Computed values

| compound | system | method | remark | E$_{B}$ of occupied level 17 (numbered from the HOMO, degenerate levels grouped) [eV] | E$_{B}$ of occupied level 18 (numbered from the HOMO, degenerate levels grouped) [eV] | E$_{B}$ of occupied level 19 (numbered from the HOMO, degenerate levels grouped) [eV] | E$_{B}$ of occupied level 20 (numbered from the HOMO, degenerate levels grouped) [eV] | E$_{B}$ of occupied level 21 (numbered from the HOMO, degenerate levels grouped) [eV] | E$_{B}$ of occupied level 22 (numbered from the HOMO, degenerate levels grouped) [eV] |
|---|---|---|---|---|---|---|---|---|---|
| gaseous GeMe3(Me-amd) | name: (N,N'-dimethylacetamidinato)trimethylgermane | G0W0@ωB97X-D3(BJ)//ωB97X-D3(BJ) | not checked against measurements | 21.1 | 21.7 | 22.7 | 23.5 | 26.5 | 28.7 |